Simulation summary

LAK on r²SCAN geometries predicts that 3C-SiC (space group F-43m) doped with 1.5×10²¹ cm⁻³ Se occupying 3.12% of the C sites (periodic array of neutral dopants, at the undoped r2SCAN lattice, no spin-orbit coupling) (remark: the same calculation in HSE06 missed its lab check; the mass is rough, as the band is strongly mixed) has an electron optical effective mass of 0.412 m0 and a bare free-carrier plasmon energy of 3.18 eV.